formula  system  method  remark  result
clean Cu(111) surface  reaction [C4H7O2]* + HfCl4 → Cl* + [C4H7O2]HfCl3* at a full inhibitor layer of butanoic acid (bound by nPrCOOH → C4H7O2* + ½ H2; 6.1 per nm²), less one molecule per cell,, 1.48 nm² supercell  optB88-vdW//r²SCAN+rVV10  not checked against measurements; the top may be a constrained point on the way into the layer  transition-state level, with the zero of energy at the separated reactants 0.55 eV
bare TiN(100)  reaction [C12H28NSi]* + Ru(EtCp)2 → EtCp* + [C12H28NSi]Ru(EtCp)* (Ru(EtCp)2 = bis(ethylcyclopentadienyl)ruthenium) at a full inhibitor layer of (dimethylamino)dimethyl(octyl)silane (bound by SiMe2(nOct)(NMe2) → SiC12H28N* + ½ H2; 1.1 per nm²), less one molecule per cell,, 1.78 nm² cell  r²SCAN+rVV10  not checked against measurements; from a constrained structure, not a true saddle; its electronic state is in doubt  transition-state level, with the zero of energy at the separated reactants 4.15 eV; energy barrier with respect to the adsorbed state 5.43 eV
amorphous HfO₂ with 6.7×10¹⁴ OH/cm²  reaction [C7H17NO2Si]H* + Hf(NMe2)4 → [C7H17NO2Si]Hf(NMe2)3* + HNMe2 (Hf(NMe2)4 = tetrakis(dimethylamido)hafnium) at a full inhibitor layer of (3-aminopropyl)triethoxysilane (bound by APTES + H* → SiC7H18NO2* + C2H6O; 1.7 per nm²), 1.19 nm² supercell  ωB97M-V//r²SCAN+rVV10  not checked against measurements; one patch of a glass that a learned potential made  transition-state level, with the zero of energy at the separated reactants -0.19 eV; energy barrier with respect to the adsorbed state 0.85 eV; final-state energy with products adsorbed, relative to reactants at infinite separation -0.87 eV; ΔE_rxn (separated reactants → separated products) -0.38 eV
amorphous SiO₂ with 4.1×10¹⁴ OH/cm²  reaction [C6H5O]* + Ru(EtCp)2 → EtCp* + [C6H5O]Ru(EtCp) (Ru(EtCp)2 = bis(ethylcyclopentadienyl)ruthenium) at a full inhibitor layer of phenol (bound by phenol + OH* → C6H5O* + H2O; 4.1 per nm²), less one molecule per cell,, 1.45 nm² supercell  HSE06-D3(BJ)//r²SCAN+rVV10  not checked against measurements; from a constrained structure, not a true saddle; one patch of a glass that a learned potential made; the slab has a lower form  transition-state level, with the zero of energy at the separated reactants 4.03 eV; energy barrier with respect to the adsorbed state 4.96 eV